Simulation summary

With r²SCAN, we obtain for AgInSnZr [Pmmm, #47] a volume-normalized absorption cross section of a small nanosphere in water (400–700 nm) of 14 μm²/μm³ and a volume-normalized absorption cross section of a small nanosphere in water (700–1350 nm) of 6.1 μm²/μm³.